Within r2SCAN, the (11-1) MgIrO<sub>4</sub> surface (P2<sub>1</sub>/c, No. 14) is found to have a surface energy per unit area of 1.01 J m⁻².
Within r2SCAN, the (001) Ti<sub>4</sub>NbN<sub>4</sub> surface (I4/m, No. 87) (remark: on (001), next to Nb and Ti) is found to have an E<sub>ads</sub>(dissociated H<sub>2</sub>, adjacent fragments, r2SCAN) of -0.47 eV.
Within r2SCAN, TiTa<sub>8</sub>W<sub>2</sub> (C2/m, No. 12) is found to have a shear elastic modulus of 73 GPa and an elastic modulus (E) of 197 GPa.
Within r2SCAN+rVV10, the (0001) surface of CdIn2Te4 (R-3m) is found to have a work function of 5.64 eV.
Within r2SCAN, the (0001) LaMgNi<sub>2</sub>Sn<sub>2</sub> surface (P-3m1, No. 164) (remark: on (0001), nearest to La and Sn) is found to have a dissociation barrier of adsorbed NH<sub>3</sub> (r2SCAN) of 0.57 eV, an E<sub>ads</sub>(dissociated NH<sub>3</sub>, adjacent fragments, r2SCAN) of -1.82 eV and a transition-state (TS) energy for NH<sub>3</sub> splitting at the r2SCAN level of -0.283 eV.
BaSb2S4 (P21/c) was studied in r2SCAN+rVV10, where its net magnetic moment μ equals 0.00 μB/atom.
Within r2SCAN+rVV10, Sc5Zr3N8 (R-3m) is found to have a shear elastic modulus of 179 GPa and an elastic modulus (E) of 428 GPa.
Within r2SCAN+rVV10, the (110) alpha-silver antimony sulfide surface (C2/c, No. 15) is found to have a surface energy per unit area of 0.47 J m⁻².
LaLuCu2W4O16 (P1) was studied in HSE06, where its E<sub>form</sub> equals -2.28 eV atom⁻¹.
Cu2ZnSnSe2S2 (C2) was studied in r2SCAN, where its net magnetic moment μ equals 0.00 μB/atom.
Within r2SCAN+U, SnW<sub>7</sub>Si<sub>16</sub>O<sub>48</sub> (C2, No. 5) is found to have a cell volume per atom of 12.3 Å³/atom.
the (112) La<sub>2</sub>Pd<sub>5</sub>Ge<sub>2</sub> surface (P4/mmm, No. 123) (slab: large) was studied in RPBE, where its hydrogen adsorption energy calculated with the RPBE functional equals -0.496 eV.
Within r2SCAN+rVV10, the (0001) Ca<sub>2</sub>AsI surface (R-3m, No. 166) (alternate slab termination) (remark: may be polar) is found to have a surface energy per unit area of 0.93 J m⁻².
Within r2SCAN, the (110) face of kanonaite (MnAlSiO<sub>5</sub>) is found to have a surface energy per unit area of 0.69 J m⁻².
Within r2SCAN, the (010) TiCoPt surface (Cmcm, No. 63) is found to have a surface energy per unit area of 2.13 J m⁻².
Within r2SCAN, the (101) surface of Sr5Cu2O8 (I4/mmm) is found to have a r2SCAN-calculated energy of nondissociative adsorption of H<sub>2</sub> of -0.10 eV.
Within PBEsol, Lu<sub>2</sub>Ni<sub>2</sub>GaGe<sub>3</sub> (Amm2, No. 38) is found to have an area-averaged γ of the equilibrium crystal shape (ECS) of 1.324 J m⁻², an ECS flatness of 1.01, an elongation of the equilibrium morphology of 1.21, a particle sphericity from the Wulff construction of 0.94 and an E<sub>form</sub> (5 nm NP) of -0.503 eV atom⁻¹.
HgGaAlS4 (I-4) was studied in r2SCAN, where its E<sub>form</sub> equals -0.83 eV atom⁻¹.
The (101) surface of ScPd6Sn (P4/mmm) was studied in r2SCAN, where its surface energy per unit area equals 1.61 J m⁻².
Within r2SCAN, BaCa<sub>2</sub>Zn<sub>2</sub> (Cmmm, No. 65) is found to have a cell volume per atom of 33.5 Å³/atom.
Within r2SCAN, from the Fermi surface, ScFeAl (Amm2) is found to have a ⟨ω<sub>p</sub>⟩ of 2.37 eV.
Ag<sub>2</sub>CrF<sub>8</sub> (P2<sub>1</sub>/c, No. 14) was studied in r2SCAN, where its largest site-resolved magnetic moment equals 1.56 Bohr magnetons, its net magnetization equals 0.00 T and its energy gain of the FM state over the most stable alternative spin configuration equals -42 meV per magnetic atom.
the (0001) Zr<sub>5</sub>SiSb<sub>3</sub> surface (P6<sub>3</sub>/mcm, No. 193) was studied in r2SCAN, where its surface energy per unit area equals 1.41 J m⁻².
Cs<sub>2</sub>GeSe<sub>3</sub> (C2/m, No. 12) was studied in HSE06, where its theoretical smallest valence-to-conduction band separation at the same k-point equals 2.79 eV and its theoretical E<sub>gap</sub> with SO coupling equals 2.66 eV.
the (101) Cu<sub>5</sub>Au<sub>4</sub>Al surface (P-1, No. 2) was studied in r2SCAN, where its surface energy per unit area equals 1.24 J m⁻².
Within r2SCAN+U, with HSE06's ε∞, NiAsO<sub>3</sub> (P-31m, No. 162) is found to have a max. Gamma-point phonon frequency (incl. LO/TO splitting) of 861 cm^-1.
Dy5Mo2O12 (C2/m) was studied in r2SCAN (remark: 4f moments left out; the magnetic order is undecided), where its net magnetic moment μ equals 0.05 μB/atom.
Within r2SCAN, against HSE06's band edges, interstitial O in MgZrO3 (R3c) is found to have a donor level below the CBM of 5.17 eV, an acceptor transition level relative to the valence band maximum of 3.05 eV and a deepest defect level measured from the nearest band edge of 3.05 eV.
Within HSE06, ordered ZnTe<sub>0.25</sub>Se<sub>0.75</sub> (Pmm2, No. 25) is found to have a theoretical electronic band gap of 2.03 eV.
The (110) surface of GdFe2SiC (Cmcm) was studied in r2SCAN, where its surface energy per unit area equals 2.12 J m⁻².
Within r2SCAN, GdNi<sub>2</sub>Zn<sub>3</sub> (P6/mmm, No. 191) is found to have a cell volume per atom of 15.2 Å³/atom.
Ca<sub>2</sub>Ga<sub>2</sub>GeO<sub>7</sub> (P2<sub>1</sub>, No. 4) was studied in r2SCAN+rVV10, where its bulk modulus B equals 98 GPa.